Simulation summary

GGA-PBE predicts that neutral H in an interstitial position in theta-TaN (36-atom cell, N-rich) has a defect formation enthalpy ΔHf of 1.12 eV.